{"compound": "(103) In4As3Te surface", "space_group": "I-42m", "method": "r2SCAN+rVV10", "surface energy [J/m²]": 0.57}
{"compound": "(130) Lu3SiSe2 surface", "space_group": "Immm", "method": "r2SCAN", "surface energy [J/m²]": 0.75}
{"compound": "(10-14) Fe4CoGa2 surface", "space_group": "R-3m", "method": "r2SCAN", "surface energy [J/m²]": 1.98}
{"compound": "(20-21) Rh3Sn2Bi surface", "space_group": "P6/mmm", "method": "r2SCAN", "surface energy [J/m²]": 1.27}
{"compound": "(041) GeTe surface", "space_group": "Cmc2_1", "method": "r2SCAN+D4", "surface energy [J/m²]": 0.21}
{"compound": "(170) Sc2NbB5 surface", "space_group": "Cmcm", "method": "r2SCAN", "surface energy [J/m²]": 2.96}
{"compound": "(111) Cs4Te2Se3S surface", "space_group": "P1", "method": "r2SCAN+rVV10", "surface energy [J/m²]": 0.33}
{"compound": "(011) KNaGa2Bi2Sb6 surface", "space_group": "Pmn2_1", "method": "r2SCAN+rVV10", "remark": "may be polar", "surface energy [J/m²]": 0.56}
{"compound": "(001) Hf3TiN4 surface", "space_group": "I4/mmm", "method": "PBEsol", "surface energy [J/m²]": 1.63}
{"compound": "SrGa2O4", "space_group": "P21", "system": "(100) surface", "method": "r2SCAN", "surface energy [J/m²]": 1.11}
{"compound": "(10-11) LiGa6Si surface", "space_group": "R-3m", "method": "r2SCAN", "surface energy [J/m²]": 0.98}
{"compound": "(021) Ti2Ta2Ga5Sb3 surface", "space_group": "P2", "method": "r2SCAN+rVV10", "surface energy [J/m²]": 1.46}